| Formula | Space group | Case | Method | Remark | ΔEf [eV atom⁻¹] |
|---|---|---|---|---|---|
| TiZrMg2O6 | C2/m | - | DFT-LDA | doubtful: it includes the strain energy of another functional's geometry | -3.32 |
| Au3BaSi | R3m | - | r²SCAN+SOC | - | -0.61 |
| Sn3Zn2Ba | P6/mmm | - | WC | doubtful: it includes the strain energy of another functional's geometry | -0.26 |
| SrCa2Zn2 | Cmmm | - | MACE-MPA-0 (machine-learned potential) | - | -0.20 |
| Ga2AuAlBa | Imm2 | - | r²SCAN+SOC | - | -0.59 |
| Ni2PtCoN | P4/mmm | - | r²SCAN | not the ground state; doubtful: the cell isn't fully relaxed | -0.01 |
| ZnHgCd2Te4 | P3m1 | - | HSE | - | -0.51 |
| InTi2HfC | P4/mmm | - | RPA@r²SCAN | - | -0.55 |
| Zr4SnGe | Imma | - | HSE | - | -0.61 |
| Y2ScNa3O6 | C2/m | - | r²SCAN+D3(BJ) | doubtful: it includes the strain energy of another functional's geometry | -3.12 |
| Cs2SeF2Br3Cl | Fmm2 | - | PET-MAD-S 1.6 (machine-learned potential) | - | -1.61 |
| Sc3GeTe2 | P-3m1 | - | GGA-PBEsol | - | -1.12 |
| TiVAl2 | I4/mmm | - | HSE | - | -0.40 |
| GaKO2 | I-42d | - | HSE | - | -1.94 |
| GaScBa | P4/nmm | - | revTPSS | - | -0.39 |
| SnZnCu2Se2S2 | Fmm2 | superlattice period 1 + 1 | r²SCAN | - | -0.52 |